DFT results

orthorhombic RuCu3Al8 (C222, #21), (010) biaxial strain, ε∥ = +3.6%, ε⊥ = 0 by r²SCAN (remark: doubtful) -> energy relative to the unstrained cell 27.21 meV/atom